First-principles data

DFT-PBEsol gives InBiO4 (space group P2/c) (+3% biaxial strain in the (001) plane) an elastic strain energy of 14.85 meV/atom and an average in-plane stress (tensile positive) of 5.758 GPa.

DFT-PBEsol predicts that Sc2O2Se (space group No. 164) (-3% uniaxial deformation along [0001], cell otherwise fixed) has an elastic strain energy of 10.35 meV/atom and a uniaxial stress (tension positive) of -7.763 GPa.

DFT-PBEsol gives TaRu5Si4 (space group P4/mmm) (-0.75% biaxial strain in the (110) plane) (remark: doubtful) an elastic strain energy of 1.965 meV/atom.

DFT-PBEsol gives antifluorite magnesium silicide ((111) plane strained biaxially by -2%) an elastic strain energy of 7.274 meV/atom and an average in-plane stress (tensile positive) of -2.809 GPa.

DFT-r2SCAN predicts that Ge2N2O (space group No. 44) (+1.6% (001) biaxial strain, out-of-plane dimension fixed) has an elastic strain energy of 5.110 meV/atom and an average in-plane stress (tensile positive) of 4.065 GPa.

DFT-r2SCAN gives MgGeN2 (space group R-3m) (+3% biaxial strain in the (10-10) plane, other dimensions held) an elastic strain energy of 24.96 meV/atom and an average in-plane stress (tensile positive) of 13.62 GPa.

DFT-r2SCAN gives α-SnS (space group Pnma) (+1.5% biaxial strain in the (001) plane) an elastic strain energy of 1.245 meV/atom and an average in-plane stress (tensile positive) of 0.514 GPa.

SevenNet-0 (machine-learned potential) predicts that Mg2Zn3S4Te (space group No. 160) ((0001) plane strained biaxially by -0.75%) has an elastic strain energy of 0.864 meV/atom and an average in-plane stress (tensile positive) of -0.801 GPa.

PET-OMAD-S (machine-learned potential) predicts that chalcopyrite cadmium germanium arsenide (sheared by +2.4% between the [001] and [110] axes) has an elastic strain energy of 1.551 meV/atom and a shear stress τ of 0.822 GPa.

DFT-r2SCAN gives cubic mercuric telluride (space group No. 216) ((001) plane strained biaxially by -1.5%) an elastic strain energy of 1.844 meV/atom and an average in-plane stress (tensile positive) of -0.571 GPa.

SevenNet-0 (machine-learned potential) predicts that FeCr2S4 (space group C2/m) (-1.6% biaxial strain in the (001) plane) has an elastic strain energy of 2.185 meV/atom and an average in-plane stress (tensile positive) of -1.681 GPa.

SevenNet-l3i5 (machine-learned potential) predicts that MgFePt2 (space group No. 123) ((001) plane strained biaxially by +0.5%) (remark: doubtful: it relaxed to a cell whose proportions differ from the given one's by over 8%) has an elastic strain energy of 0.573 meV/atom and an average in-plane stress (tensile positive) of 1.221 GPa.

DFT-PBEsol gives yttrium sesquiselenide (space group No. 12) ((001) plane strained biaxially by -1.5%) an elastic strain energy of 3.614 meV/atom and an average in-plane stress (tensile positive) of -1.422 GPa.

DFT-r2SCAN predicts that Pb4SSe2Te (space group No. 123) ((001) plane strained biaxially by +1%) has an elastic strain energy of 2.448 meV/atom and an average in-plane stress (tensile positive) of 1.260 GPa.

mBEEF predicts that zirconium germanate (space group No. 65) ((010) plane strained biaxially by -0.75%) has an elastic strain energy of 4.044 meV/atom and an average in-plane stress (tensile positive) of -5.235 GPa.

DFT-PBEsol gives BeMg2Zn2Te5 (space group No. 160) (uniaxial [1-100] strain of -1.2%) an elastic strain energy of 0.685 meV/atom and a uniaxial stress (tension positive) of -0.635 GPa.